[PET-MAD-S 1.6 (machine-learned potential)] RbCl3 in I4/mmm (remark: doubtful: it relaxed to a cell whose proportions differ from the given one's by over 8%): atomic volume = 29 Å^3/atom
[PW91] Ge6STe5 in P1, (001) in-plane biaxial strain of +1.5%, no out-of-plane cell relaxation: direction-averaged hole mass mh (harmonic mean) = 0.187 m_e